Crystal	Symmetry	Method	Lattice contribution to the a-axis thermal conductivity at room temperature (HSE06 + BTE) [W m-1 K-1]	Lattice thermal conductivity along the b axis at room temperature from the Boltzmann transport equation with HSE06 [W m-1 K-1]	c-axis lattice thermal conductivity at room temperature from the Boltzmann transport equation with HSE06 [W m-1 K-1]	Phonon MFP at 50% of cumulative κ_L at room temperature from the HSE06 Boltzmann transport equation [nm]	Mean lattice contribution to the thermal conductivity at room temperature with all elements monoisotopic (Boltzmann equation, HSE06) [W m-1 K-1]	Four-phonon scattering fraction for heat-carrying phonons at room temperature (BTE, HSE06) [%]
La4Ti3O12	R-3	HSE06	2.67	2.67	2.40	19.6	2.58	12.7